First-principles data

formula  space group  theory  result
GaLaSn2  P4/mmm  r²SCAN  electrons per atom (filled shells, La 5d) 2.4; band centre from the Fermi level (filled shells, La 5d) -2.71 eV; electrons per atom (filled shells, La 4f) 0.2; band centre from the Fermi level (filled shells, La 4f) -1.27 eV; electrons per atom (filled shells, Ga 4s) 1.4; band centre from the Fermi level (filled shells, Ga 4s) -5.38 eV
Cs2F6FeTl  Fm-3m  r2SCAN+U  electrons per atom (filled shells, Fe 3d) 5.5; band centre from the valence band top (filled shells, Fe 3d) -5.89 eV; electrons per atom (filled shells, F 2p) 5.7; band centre from the valence band top (filled shells, F 2p) -2.93 eV
O9SnV3  Cc  r2SCAN+U  electrons per atom (filled shells, Sn 5s) 0.5; band centre from the valence band top (filled shells, Sn 5s) -8.58 eV; electrons per atom (filled shells, Sn 5p) 0.8; band centre from the valence band top (filled shells, Sn 5p) -6.28 eV; electrons per atom (filled shells, V 3d) 2.9; band centre from the valence band top (filled shells, V 3d) -5.16 eV
GePd8V2  Immm  r²SCAN  electrons per atom (filled shells, Ge 4p) 2.8; band centre from the Fermi level (filled shells, Ge 4p) -4.34 eV
Ag2AuPSe4  I-4  r2SCAN+rVV10  electrons per atom (filled shells, Ag 4d) 9.8; band centre from the valence band top (filled shells, Ag 4d) -3.66 eV; electrons per atom (filled shells, Au 5d) 9.7; band centre from the valence band top (filled shells, Au 5d) -3.40 eV; electrons per atom (filled shells, P 3p) 2.9; electrons per atom (filled shells, Se 4p) 4.6
Ga2O7Si2  P21/c  r²SCAN  electrons per atom (filled shells, O 2p) 5.1; band centre from the valence band top (filled shells, O 2p) -2.59 eV
Mn3Pd4Sn  I4/mmm  r²SCAN  electrons per atom (filled shells, Mn 3d) 5.4; band centre from the Fermi level (filled shells, Mn 3d) -3.53 eV; electrons per atom (filled shells, Pd 4d) 9.4; band centre from the Fermi level (filled shells, Pd 4d) -3.52 eV; electrons per atom (filled shells, Sn 5s) 1.4; band centre from the Fermi level (filled shells, Sn 5s) -8.20 eV
Fe8InTa3  P3m1  r²SCAN  electrons per atom (filled shells, Ta 5d) 4.1; band centre from the Fermi level (filled shells, Ta 5d) -2.66 eV; electrons per atom (filled shells, Fe 3d) 6.8; band centre from the Fermi level (filled shells, Fe 3d) -2.61 eV; electrons per atom (filled shells, In 5s) 1.2; band centre from the Fermi level (filled shells, In 5s) -6.98 eV
Cu2ZnGeSe4  I-4  r²SCAN  electrons per atom (filled shells, Ge 4p) 2.2; electrons per atom (filled shells, Se 4p) 4.7; band centre from the valence band top (filled shells, Se 4p) -3.83 eV
Y3PdAl3Ge2  P-62m  r²SCAN  electrons per atom (filled shells, Ge 4s) 1.3; band centre from the Fermi level (filled shells, Ge 4s) -9.21 eV; electrons per atom (filled shells, Ge 4p) 3.0; band centre from the Fermi level (filled shells, Ge 4p) -3.10 eV
GaKPo2  I4/mcm  r2SCAN+rVV10  electrons per atom (filled shells, Po 6p) 4.5; band centre from the valence band top (filled shells, Po 6p) -1.72 eV
CMnPdSc2  P4/mmm  r²SCAN  electrons per atom (filled shells, Sc 3d) 1.8; band centre from the Fermi level (filled shells, Sc 3d) -2.25 eV; electrons per atom (filled shells, Mn 3d) 5.5; band centre from the Fermi level (filled shells, Mn 3d) -2.98 eV; electrons per atom (filled shells, Pd 4d) 9.3; band centre from the Fermi level (filled shells, Pd 4d) -3.11 eV
C14H18CuMo4N10O13  P-1  r2SCAN+rVV10  electrons per atom (filled shells, Cu 3d) 9.2; band centre from the valence band top (filled shells, Cu 3d) -2.06 eV; electrons per atom (filled shells, Mo 4d) 3.4; band centre from the valence band top (filled shells, Mo 4d) -4.54 eV; electrons per atom (filled shells, C 2p) 2.7; band centre from the valence band top (filled shells, C 2p) -4.97 eV
C14H19NO4S  P21  r2SCAN+rVV10  electrons per atom (filled shells, C 2p) 2.7; band centre from the valence band top (filled shells, C 2p) -4.83 eV; electrons per atom (filled shells, H 1s) 0.6; band centre from the valence band top (filled shells, H 1s) -5.28 eV; electrons per atom (filled shells, O 2p) 4.5; band centre from the valence band top (filled shells, O 2p) -3.86 eV
CsLaO8Se2  P-3  r²SCAN  electrons per atom (filled shells, Se 4p) 1.4; band centre from the valence band top (filled shells, Se 4p) -4.89 eV; electrons per atom (filled shells, O 2p) 4.8; band centre from the valence band top (filled shells, O 2p) -1.77 eV
C8H16BaN4O9S2  P-1  r2SCAN+rVV10  electrons per atom (filled shells, N 2p) 3.7; band centre from the valence band top (filled shells, N 2p) -6.77 eV; electrons per atom (filled shells, H 1s) 0.4; band centre from the valence band top (filled shells, H 1s) -7.74 eV; electrons per atom (filled shells, S 3p) 4.4; band centre from the valence band top (filled shells, S 3p) -1.57 eV
MnMoZr  Imma  r²SCAN  electrons per atom (filled shells, Zr 4d) 3.0; band centre from the Fermi level (filled shells, Zr 4d) -1.83 eV; electrons per atom (filled shells, Mo 4d) 5.4; band centre from the Fermi level (filled shells, Mo 4d) -2.31 eV; electrons per atom (filled shells, Mn 3d) 5.7; band centre from the Fermi level (filled shells, Mn 3d) -2.32 eV
YZr2Ga6  P6/mmm  r²SCAN  electrons per atom (filled shells, Ga 4p) 2.3; band centre from the Fermi level (filled shells, Ga 4p) -3.42 eV
Sr2Sc2Bi2S  I4/mmm  r2SCAN+rVV10  electrons per atom (filled shells, S 3p) 4.8; band centre from the Fermi level (filled shells, S 3p) -5.77 eV
Na2PdTe2  Cmc21  r2SCAN+rVV10  electrons per atom (filled shells, Pd 4d) 9.3; band centre from the valence band top (filled shells, Pd 4d) -2.63 eV; electrons per atom (filled shells, Te 5s) 1.8; band centre from the valence band top (filled shells, Te 5s) -10.89 eV; electrons per atom (filled shells, Te 5p) 4.7; band centre from the valence band top (filled shells, Te 5p) -2.30 eV
CaRhN  P4/mmm  r²SCAN  electrons per atom (filled shells, Rh 4d) 8.0; band centre from the Fermi level (filled shells, Rh 4d) -2.51 eV; electrons per atom (filled shells, N 2p) 4.3; band centre from the Fermi level (filled shells, N 2p) -4.36 eV
CLa3O2  P-3m1  r²SCAN  electrons per atom (filled shells, La 5d) 1.7; band centre from the Fermi level (filled shells, La 5d) -2.77 eV; electrons per atom (filled shells, La 4f) 0.2; band centre from the Fermi level (filled shells, La 4f) -2.87 eV; electrons per atom (filled shells, C 2p) 3.1; band centre from the Fermi level (filled shells, C 2p) -1.31 eV
LaRhSn  Pnma  r²SCAN  electrons per atom (filled shells, Sn 5s) 1.3; band centre from the Fermi level (filled shells, Sn 5s) -7.86 eV; electrons per atom (filled shells, Sn 5p) 2.6; band centre from the Fermi level (filled shells, Sn 5p) -2.86 eV
Br8RbTl2U  P2/m  r2SCAN+rVV10  electrons per atom (filled shells, Rb 4p) 6.0; band centre from the valence band top (filled shells, Rb 4p) -9.91 eV; electrons per atom (filled shells, Tl 6s) 1.9; band centre from the valence band top (filled shells, Tl 6s) -3.55 eV; electrons per atom (filled shells, Tl 6p) 0.8; electrons per atom (filled shells, U 6d) 2.5
Co5TaV2  I4/mmm  r²SCAN  electrons per atom (filled shells, Ta 5d) 4.2; band centre from the Fermi level (filled shells, Ta 5d) -3.04 eV; electrons per atom (filled shells, V 3d) 4.0; band centre from the Fermi level (filled shells, V 3d) -1.97 eV; electrons per atom (filled shells, Co 3d) 7.7; band centre from the Fermi level (filled shells, Co 3d) -2.59 eV
V10Mn  C2/m  r²SCAN  electrons per atom (filled shells, V 3d) 4.0; band centre from the Fermi level (filled shells, V 3d) -1.43 eV; electrons per atom (filled shells, Mn 3d) 5.8; band centre from the Fermi level (filled shells, Mn 3d) -2.10 eV
Ag2CoLa6Ni  R-3  r²SCAN  electrons per atom (filled shells, La 5d) 2.3; band centre from the Fermi level (filled shells, La 5d) -1.61 eV; electrons per atom (filled shells, La 4f) 0.2; band centre from the Fermi level (filled shells, La 4f) -1.50 eV; electrons per atom (filled shells, Co 3d) 7.9; band centre from the Fermi level (filled shells, Co 3d) -2.00 eV
CuSSc3  Cmcm  r²SCAN  electrons per atom (filled shells, Sc 3d) 1.9; band centre from the Fermi level (filled shells, Sc 3d) -1.72 eV; electrons per atom (filled shells, Cu 3d) 9.7; band centre from the Fermi level (filled shells, Cu 3d) -3.31 eV; electrons per atom (filled shells, S 3p) 4.7; band centre from the Fermi level (filled shells, S 3p) -5.28 eV
AuBa6PtRh2  R3  r²SCAN  electrons per atom (filled shells, Ba 5p) 6.0; band centre from the Fermi level (filled shells, Ba 5p) -13.86 eV; electrons per atom (filled shells, Rh 4d) 9.1; band centre from the Fermi level (filled shells, Rh 4d) -1.53 eV; electrons per atom (filled shells, Pt 5d) 9.5; band centre from the Fermi level (filled shells, Pt 5d) -2.79 eV
AgIn3Zr4  I4/mmm  r²SCAN  electrons per atom (filled shells, Zr 4d) 3.1; band centre from the Fermi level (filled shells, Zr 4d) -1.53 eV; electrons per atom (filled shells, Ag 4d) 9.7; band centre from the Fermi level (filled shells, Ag 4d) -5.08 eV; electrons per atom (filled shells, In 5s) 1.1; band centre from the Fermi level (filled shells, In 5s) -6.11 eV
InMg2Pt2Sc5  P4/mbm  r²SCAN  electrons per atom (filled shells, Sc 3d) 1.9; band centre from the Fermi level (filled shells, Sc 3d) -1.85 eV; electrons per atom (filled shells, Pt 5d) 9.0; band centre from the Fermi level (filled shells, Pt 5d) -4.06 eV; electrons per atom (filled shells, In 5s) 1.3; band centre from the Fermi level (filled shells, In 5s) -5.81 eV
Cl7Hg2KRb2  I4/mmm  r2SCAN+rVV10  electrons per atom (filled shells, Cl 3p) 5.7; band centre from the valence band top (filled shells, Cl 3p) -1.92 eV